compound	space group	system	functional	remark	result	experiment
TaNbO5	Pmn21	+1.5% (010) biaxial strain	PBE	-	theoretical smallest valence-to-conduction band gap at the same k-point 2.653 eV	-
ZnAl2O4	I4/mmm	-	PBEsol	-	calculated density 4.166 g/cc; average nearest-neighbor distance 1.775 Å; lattice parameter a 3.793 Å; cell parameter along the c axis 10.16 Å; average distance from the Al site to its first coordination shell 1.684 Å	ZnAl2O4 (gahnite, Fd-3m): density = 4.6 g/cm³ (specific gravity)
AlBAs2	Pmma	-	rev-vdW-DF2	doubtful	N(E) within ~0.2 eV of E_F 0.049 states/eV per atom	-
zinc-blende BP	F-43m	[111] axis strained by +3%, remaining dimensions unchanged	PET-OMat-S (machine-learned potential)	-	total energy per atom referenced to zero strain 11.54 meV/atom; uniaxial normal stress (compression negative) 10.35 GPa	-
beta-Sn3N4	P63/m	-	r2SCAN	-	V/N 16.7 Å3/atom	-
L12 ScPd3	-	-	r2SCAN	-	N(E) within ~0.2 eV of E_F 0.576 states/eV per atom; mean Fermi speed 4.102 10⁵ m/s; shear modulus (VRH average) 65.87 GPa; E_Hill 173.8 GPa; elastic stiffness constant C11 216.7 GPa; elastic stiffness constant C12 132.4 GPa	-
BaLaCuBO5	P4bm	under +3% shear between [001] and [100]	PBEsol	-	N(E) within ~0.4 eV of E_F 0.102 states/eV per atom; total energy per atom referenced to zero strain 1.554 meV/atom; shearing stress 1.300 GPa	-
Cu3Mn	Pmmm	-	MACE-MPA-0 (machine-learned potential)	not the ground state	shear modulus (VRH average) 46.29 GPa; E_Hill 123.7 GPa; Poisson's ratio (Voigt–Reuss–Hill average) 0.336; longitudinal sound speed in the polycrystalline material 4.813 km s⁻¹; transverse sound velocity v_t of the polycrystalline aggregate 2.393 km s⁻¹; Debye temperature from elastic constants 343.5 K	-
MnTl2V2O8	P4bm	-	PBE+U	-	E_form -1.89 eV/atom	-
CaCoF4	Cmmm	-	PBEsol	-	total magnetic moment per atom 0.50 Bohr magnetons per atom	-
cubic perovskite SrNbO3	Pm-3m	-	PBE	-	lowest ω_opt(Γ) (< 0 if imaginary) 89.85 cm^-1	-
Pb3WS6	Fm-3m	at the lattice parameters of Ba3WS6	HSE06	-	theoretical smallest valence-to-conduction band gap at the same k-point 0.327 eV	-